Simulation summary

trigonal AlAsO$_4$ (P3$_1$21, #152), on the lattice of AlPO4 by DFT-PBEsol → calculated band gap 4.00 eV
SbTaAs2Cl2 (P3m1), at 2 GPa by DFT-PBE → calculated band gap 0.00 eV